DFT results

crystal	symmetry	functional	molecular-field ordering temperature without the contribution of the 4f moments [K]	Curie-Weiss temperature Θ_CW (4f moments not included) [K]	bandwidth of the spin-wave dispersion [meV]	highest magnon speed [km/s]	slowest spin-wave velocity v_sw [km/s]
BaCoNd₂O₅	Immm	DFT (r2SCAN)	289	-284	52	30	0.72
BaHo2CuO5	Pnma	r²SCAN+U	28	-30	15	12	1.3